{"formula": "iron tin silicide Fe6SnSi", "sg": "P4/mmm", "xc": "DFT-PBEsol", "frequency of the lowest Γ-point optical mode (negative values denote imaginary frequencies) [cm^-1]": 115.8}